First-principles data

gas-phase ligand exchange Mo((CH3)3CN)2(N(CH3)2)2 + Al(CH3)3 → Mo((CH3)3CN)2(N(CH3)2)(CH3) + Al(N(CH3)2)(CH3)2 | ωB97X-D3(BJ) | Mo-N distance (reacting bond in the first reactant): 1.96 Å | Mo-N Mayer bond order (reacting bond in the first reactant): 0.81 | Hirshfeld charge on the Mo in the first reactant: 0.76 e | Al-C distance (reacting bond in the second reactant): 1.96 Å | Al-C Mayer bond order (reacting bond in the second reactant): 1.05 | Hirshfeld charge on the Al in the second reactant: 0.59 e